Calculated properties

* CsB3H8 (Cmcm), neutral B vacancy (3-fold site), 72-atom cell, from the pure elements: DFT-r2SCAN (remark: doubtful: it includes the strain energy of another functional's geometry) formation enthalpy 2.71 eV